crystal & symmetry & system & functional & remark & result \\
\hline
aluminium & Fm-3m & (111) cleavage with Zn replacing Al atoms at the fracture plane, Zn coverage 3.63 atoms nm⁻² or 1 per 4 primitive 1×1 cells, no net cell charge, cleavage through a 2.30 Å interlayer gap & RPBE on rescaled r2SCAN geometries & the same calculation in r2SCAN missed its lab check & segregation energy per Zn atom from the bulk to the relaxed fracture surface (negative for an embrittler) -0.14 eV; change in relaxed work of separation ΔW_sep/W_sep,0 relative to the pure crystal -5.0 % \\
reaction CH2CHCH* + O* → CH2CCH* + OH* on the Cu(111) surface & - & - & r2SCAN+rVV10//rev-vdW-DF2 & the same calculation in rev-vdW-DF2 missed its lab check & activation energy relative to the separately adsorbed reactants 1.29 eV \\
amorphous Ga-Zn oxide (Ga:Zn = 1:1) & - & O atom (neighbours Ga at 1.85 Å (which has 3 O), Ga at 1.90 Å (4 O), Zn at 1.96 Å (4 O); 3.06 Å from the defect) at an O vacancy (charge +1; the missing O was bonded to 1 Ga and 3 Zn; nearest metals Ga at 1.8 Å, Zn at 2.1 Å, Zn at 2.7 Å, Ga at 2.8 Å and Zn at 3.1 Å) & r²SCAN & not checked against measurements; a learned potential made the glass; this form is never the stable one in HSE06 & ¹⁷O Fermi contact term -44.4 MHz; smallest-magnitude principal value of the ¹⁷O hyperfine tensor -32.3 MHz; principal ¹⁷O HFCC (middle in magnitude) -32.8 MHz; ¹⁷O hyperfine tensor eigenvalue of greatest magnitude -68.0 MHz \\
step in which adsorbed Al(C2H5)3 and adsorbed CoCl2 react to give adsorbed Al(C2H5)3Cl and adsorbed CoCl on Al/Co-terminated CoAl(110) & - & - & harmonic transition-state theory on optB88-vdW//rev-vdW-DF2 & the same calculation in rev-vdW-DF2 missed its lab check on barriers; the program warned about an electronic state; only an estimate, as no saddle converged & common logarithm of the rate constant of the back reaction in s⁻¹ per site, at 300 °C and unit coverages 13.1 \\
baddeleyite-type hafnium dioxide & - & N-Zr pair (N_i–Zr_Hf), defect charge -1, O site with CN = 3, C1 point symmetry & PBEsol at r2SCAN's lattice & - & N-O bond distance at the defect site 1.492 Å \\
scission of chemisorbed CH2NCH into adsorbed CH2N and adsorbed CH on CsCl-type RuSi(110) with Ru/Si termination & - & - & RPBE//rev-vdW-DF2 & not checked against measurements & surface reaction energy ΔE, each adsorbate in its own cell -0.15 eV \\
gallium(III) arsenide & - & O substituting for As (OAs), relaxed off-site O configuration, -1 charge state & r²SCAN & rough, as a distortion around the defect is nearly unstable & k_stretch(O–Ga) for the 2 nearest Ga neighbouring O or its starting site 6.9 eV/Å²; stretching constant k(O–Ga) for the 3rd nearest Ga among atoms neighboring O or its starting site 3.7 eV/Å²; O–Ga stretching force constant for the 4th nearest Ga among the neighbors of O and of its initial site 0.2 eV/Å² \\
N at a Σ = 19 (116)[1-10] symmetric tilt GB in body-centred cubic Mo & - & 1 solute atom per 0.61 nm² & r²SCAN & not checked against measurements & surface segregation energy from an interstitial site in bulk Mo, solute at its most stable site on either fracture surface (negative if bound) -3.08 eV \\
gas-phase reaction HfCl3(NHtBu) → HfCl3(NH2) + Me2C=CH2 & - & - & transition-state theory on ωB97M(2)//PBE0-D3(BJ) & not checked against measurements & log10 of the high-pressure-limit unimolecular rate constant k∞ in s⁻¹ at 200 °C -15.9; log10 of the high-pressure-limit unimolecular rate constant k∞ in s⁻¹ at 300 °C -10.6; log10 of the high-pressure-limit unimolecular rate constant k∞ in s⁻¹ at 400 °C -6.9 \\
gaseous W(O)Me⁻ & - & triplet, anion of: methyloxotungsten & ωB97X-D3(BJ) & - & W–O interatomic distance 1.715 Å; W–C interatomic distance 2.162 Å; θ(C–W–O) 131 degrees \\
H-covered Si(001)-2×1, with one As atom in the nearest like top site that isn't bonded to the site & - & reaction H* + H* → H2(g) (recombinative desorption) at neighbouring atoms of two dimers in one row (Si-H and Si-H), no H on As, 2.36 nm² cell & RPBE//r2SCAN+rVV10 & not checked against measurements & reaction energy to the separated products 2.09 eV; reaction energy, final state = products on the surface before desorption 2.11 eV; desorption energy E_des (gaseous product) -0.02 eV \\
CoSi2(111) without adsorbates, its outer trilayer consisting of one Co plane between two Si planes & - & reacted hexafluorobutadiene (split into C4F5 (on Co and Si) and F (on Si)), coverage = 0.91/nm2 & r2SCAN on r2SCAN+rVV10 geometries & other products may be lower & post-adsorption work function φ 6.12 eV \\
rhodplumsite (Rh3Pb2S2) & - & r2SCAN lattice parameters and atomic positions & r2SCAN + SOC & - & ballistic conductance per unit area across the (0001) plane 0.314 ×10¹⁵ S/m²; ballistic conductance per unit area across the (10-10) plane 0.345 ×10¹⁵ S/m²; ballistic conductance per unit area across the (11-20) plane 0.344 ×10¹⁵ S/m²; ballistic conductance per unit area across the (10-11) plane 0.347 ×10¹⁵ S/m² \\
amorphous indium-zinc oxide (1:3 In:Zn) & - & H atom (neighbours Zn at 1.68 Å (which has 4 O), Zn at 2.00 Å (5 O), Zn at 2.24 Å (4 O); nearest O at 2.14 and 2.21 Å) with the most spin in its sphere at interstitial H (charge 0; as H on metal; nearest metals Zn at 1.7 Å, Zn at 2.0 Å, Zn at 2.2 Å, Zn at 2.7 Å and Zn at 2.8 Å) & r²SCAN & a learned potential made the glass; the structure isn't a minimum in HSE06; this form is never the stable one in HSE06 & ¹H a_iso 805 MHz; smallest-magnitude eigenvalue of the ¹H hyperfine matrix 801 MHz; ¹H hyperfine interaction along the principal axis of second-strongest coupling 805 MHz; principal hyperfine parameter Aii of ¹H (largest in magnitude) 809 MHz \\
gaseous Co(SiH3)(CO)4 & - & name: tetracarbonyl(silyl)cobalt & ωB97M-V//ωB97X-D3(BJ) & - & Co 3d AO contribution to the ionized MO (vertical ionization) 65 %; C 2p AO contribution to the ionized MO (vertical ionization) 14 %; O 2p AO contribution to the ionized MO (vertical ionization) 11 %; C 2s AO contribution to the ionized MO (vertical ionization) 5 %; rms radius of the orbital vacated by ionization without geometry relaxation 1.4 Å \\
H-covered Si(110) & - & reaction GeCl2(g) + H* → GeHCl2* (insertion in a surface bond) at a surface Si atom, 1.25 nm² cell & RPBE//r2SCAN+rVV10 & not checked against measurements & activation barrier relative to the adsorbed state 1.45 eV; saddle-point energy relative to the separated reactants 1.54 eV; Ea,rev 1.52 eV; overall activation energy, largest rise from any state to a later one 1.54 eV \\
amorphous silicon oxyfluoride (SiOF) whose F atomic fraction is 7% (represented by Si36F8O68) & - & reaction Si-F + H2O → Si-OH + HF of one molecule with one Si-F bond, one 1.59 Å bond chosen for a low-energy saddle point, first coordination shell 1 F + 3 O around the attacked Si and 1 Si around the leaving F & PBE0-D3(BJ) on r2SCAN+rVV10 geometries & the same calculation in r2SCAN+rVV10 missed its lab check on reaction energies; the glass is a bond-switching model & reaction energy (relative to the gas-phase molecule and pristine glass, by-product in the gas phase, negative if exothermic) 0.24 eV \\
gas-phase reaction SnH2I2 → SnHI2 + H & - & - & a collision-limit estimate on ωB97M(2)//PBE0-D3(BJ) & not checked against measurements & log₁₀ of the upper-bound high-pressure-limit rate coefficient in s⁻¹ at 200 °C -15.1; log₁₀ of the upper-bound high-pressure-limit rate coefficient in s⁻¹ at 300 °C -9.5; log₁₀ of the upper-bound high-pressure-limit rate coefficient in s⁻¹ at 400 °C -5.6 \\
amorphous indium-gallium oxide (1:5 In:Ga) & - & In atom (bonded to 5 O; 3.50 Å from the defect) at an O vacancy (charge 0; the missing O was bonded to 4 Ga; nearest metals Ga at 1.3 Å, Ga at 1.6 Å, Ga at 2.3 Å, Ga at 2.3 Å and Ga at 3.4 Å) & r²SCAN & such values missed their lab check, which had only other elements; a learned potential made the glass & ¹¹⁵In NQCC (C_Q) 319 MHz; electric-field-gradient (EFG) asymmetry η 0.18 \\
a-InGaZnO (In:Ga:Zn = 2:1:1) & - & In atom (bonded to 5 O at 2.11 to 2.22 Å), non-defective cell, melt-quench realization 1 & r2SCAN with semicore states & such values missed their lab check, which had only other elements; a learned potential made the glass & ¹¹⁵In NQCC (C_Q) 281 MHz \\
aluminium nitride & - & antisite Al on the N sublattice (AlN), lowest-energy configuration for each charge state & HSE & not checked against measurements & ΔV_rel (q = +1, EF = EV) 18.0 Å³; relaxation volume at charge +1, Fermi level at the bottom of the conduction band 25.0 Å³; slope of defect formation energy vs. (001) biaxial tensile strain, charge state +1, Fermi level at VBM -259 meV/%; dE^f/dε under [100] uniaxial tension, charge state +1, EF = EV -92 meV/% \\
disilicon dinitride oxide & Cmc21 & Li substituting for Si (LiSi) & r2SCAN with HSE06 band edges + a polaron self-interaction correction & an unsure finite-size correction; a charge may not be stable & ZPL energy for electron capture by the -2 charge state 3.07 eV; E_rel (e⁻ capture at q = -2) 0.99 eV; average phonon energy for electron capture in charge state -2 100 meV; HR factor S, lower limit (e⁻ capture, charge state -2) 10.0; classical barrier for electron capture by multiphonon emission at a center of charge -2 1.08 eV; emission FWHM at 300 K for electron capture in charge state -2 0.76 eV \\
gaseous Mn(CO)4⁻ & - & triplet, anion of: tetracarbonylmanganese & ωB97M-V//ωB97X-D3(BJ) & the singlet is spin-contaminated, so the true gap is probably about twice this & singlet–triplet electronic energy gap (ES − ET) 0.18 eV \\
N in place of one Si atom 1.9 Å below the Si-terminated NbSi2(10-12) surface & - & N relaxes off the site & rev-vdW-DF2 & this method missed its lab check on pure metals & N-on-Si defect formation energy E_f (chemical potentials: gas-phase NH3 − 3/2 H2 for N, elemental solid for Si) 1.94 eV; segregation energy ΔE_seg referenced to a like site 4.1 Å beneath the surface (negative values favour this site) -1.05 eV \\
amorphous Al2O3 surface bearing 7.2 OH groups per nm² & - & H2 adsorbed on a full inhibitor layer of methanesulfonic acid (bound by MeSO3H + OH* → CH3SO3* + H2O; 3.6 per nm²), lateral cell area 1.11 nm², under 10 Pa of gas & transition-state theory on optB88-vdW//r2SCAN+rVV10 & r2SCAN+rVV10 missed its lab check on layers' densities and losses; one patch of a glass that a learned potential made; the reference surface relaxed to a lower form; the slab has a lower form & log₁₀ of the equilibrium fractional surface coverage of the undissociated molecule at 250 °C, reactions excluded -7.5 \\
amorphous InGaZnO4 (cooled at 3 K/ps) & - & O atom (of those within 4 Å) whose 1s level changes most at an O vacancy (charge +2) & r2SCAN with a full core hole & such values missed their lab check; a learned potential made the glass; some sites aren't minima in HSE06; some sites include a lasting rearrangement of the glass & highest of 16 site-resolved oxygen K-edge absorption centroids (taken from 528 to 548 eV, spectra broadened by 1 eV and calibrated to the experimental ZnO peak) 539.09 eV; 1σ scatter in the centre of gravity of the oxygen K-edge absorption among 16 sites 0.30 eV; E_onset(defect) − E_onset(defect-free) for the O K edge of the same atom, averaged over 16 sites -0.05 eV; shift of the O K-edge absorption threshold with respect to the same atom in the absence of the defect, minimum across 16 sites -1.05 eV; O K-edge absorption onset shift relative to the same atom without the defect, maximum over 16 sites 1.14 eV; site-to-site variation in the shift of the oxygen K-edge onset (1σ, 16 sites) 0.54 eV \\
amorphous indium-gallium oxide (3:1 In:Ga) & - & O atom (bonded to 1 In and 2 Ga; 2.88 Å from the defect) at an O vacancy holding two H (charge +2; as one H on metal and a hydroxyl; the missing O was bonded to 2 In and 2 Ga; nearest metals Ga at 2.0 Å, In at 2.2 Å, Ga at 2.2 Å, In at 2.7 Å and Ga at 3.4 Å) & r²SCAN & not checked against measurements; a learned potential made the glass; without the cell's charged background, about 0.2 eV higher per unit of positive charge; with the core hole its sign may differ & O 1s BE shift (initial state only) vs. mean O BE of the defect-free film 0.42 eV; defect-induced initial-state shift in the O 1s binding energy of the same atom 0.24 eV \\
clean W(110) surface & - & reaction [C2H3O2]* + HfCl4 → Cl* + [C2H3O2]HfCl3* at a full inhibitor layer of acetic acid (bound by AcOH → C2H3O2* + ½ H2; 7.4 per nm²), less one molecule per cell,, 1.48 nm² supercell & rev-vdW-DF2//r2SCAN+rVV10 & not checked against measurements & ETS − E(separated reactants) 1.03 eV; activation energy from the adsorbed state 1.35 eV; reaction energy before product desorption, relative to the separated reactants 0.77 eV \\
RuH(PF2)(PF3)* → RuH(PF2)* + PF3* on Ru(0001) & - & - & harmonic transition-state theory on optB88-vdW//rev-vdW-DF2 & the same calculation in rev-vdW-DF2 missed its lab check on barriers; an earlier saddle may be higher & log10 k_fwd (s⁻¹) at 200 °C 8.3; log10 k_fwd (s⁻¹) at 300 °C 9.1; log10 k_fwd (s⁻¹) at 400 °C 9.7; common logarithm of the rate constant of the back reaction in s⁻¹ per site, at 300 °C and unit coverages 7.4 \\
cadmium(II) telluride & - & Zn substituting for Cd (ZnCd), neutral charge state & HSE06 (partly with r2SCAN force constants) + T-matrix & not checked against measurements; a lower structure may have been missed; this charge state may not be the stable one & resonance frequency for phonon scattering 1.7 THz \\
the gas-phase reaction Mo(OEt)5 → Mo(OH)(OEt)4 + C2H4 & - & - & transition-state theory on ωB97M-V//PBE0-D3(BJ) & not checked against measurements & log10 of the high-pressure-limit unimolecular rate constant k∞ in s⁻¹ at 200 °C -12.7; log10 of the high-pressure-limit unimolecular rate constant k∞ in s⁻¹ at 300 °C -8.1; log10 of the high-pressure-limit unimolecular rate constant k∞ in s⁻¹ at 400 °C -4.9 \\
reaction Ta((CH3)3CN)(N(CH3)2)3* → Ta((CH3)3CN)(CH3NCH2)(N(CH3)2)2* + H* on Al-terminated Al3Ta(110) precovered with 15.1 H per nm² & - & surface cell area 1.86 nm² & rev-vdW-DF2 & this method missed its lab check on clean surfaces' barriers; it binds differently on the clean surface & ΔEa,app (covered − clean), with gas-phase reference states 2.00 eV \\